Computed values

Cu2STe [I-42d, tetragonal]; PET-OMAD-S (machine-learned potential); formation energy: -0.1 eV per atom
Cd5S2SeTe2 [Cm, monoclinic]; r2SCAN+SOC (remark: doubtful: it includes the strain energy of another functional's geometry); formation energy: -0.7 eV per atom
HfNi2Ru4Zn [Amm2, orthorhombic]; MACE-MPA-0 (machine-learned potential); formation energy: -0.1 eV per atom
MnFe2Co3 [Cmmm, orthorhombic]; r2SCAN; formation energy: -0.1 eV per atom
Rb2K2OBr2 [I4/mmm]; r2SCAN+D4; formation energy: -1.7 eV per atom
Cu2HgSnSe3S [Cm, monoclinic]; SOGGA; formation energy: -0.3 eV per atom
Nb5Pt [Cmmm, orthorhombic]; r2SCAN; formation energy: -0.3 eV per atom
In5GaTeSe5 [Cm, monoclinic]; rVV10; formation energy: -0.4 eV per atom
Hf2Te3 [P21/m]; HSE06 (remark: doubtful: it includes the strain energy of another functional's geometry); formation energy: -0.9 eV per atom
Sc4TaP5 [Immm]; LDA (remark: doubtful: it includes the strain energy of another functional's geometry); formation energy: -1.4 eV per atom
Ti4Co2Al5 [P2/m, monoclinic]; rVV10; formation energy: -0.4 eV per atom
BaMgAg2In [I-4m2, tetragonal]; r2SCAN+SOC (remark: doubtful: it includes the strain energy of another functional's geometry); formation energy: -0.3 eV per atom